First-principles data

B2 NiAl [#221], +0.8% (110) biaxial strain by DFT (PBEsol) (remark: without LO-TO splitting) → highest optical phonon frequency at Γ 306 1/cm
ScNbSiGe [#26] by SevenNet-l3i5 (machine-learned potential) (remark: without LO-TO splitting) → highest optical phonon frequency at Γ 371 1/cm
NbTiSiGe [#6] by SevenNet-0 (machine-learned potential) (remark: without LO-TO splitting) → highest optical phonon frequency at Γ 341 1/cm
KBaH3 [#221] by SevenNet-0 (machine-learned potential) (remark: without LO-TO splitting) → highest optical phonon frequency at Γ 1066 1/cm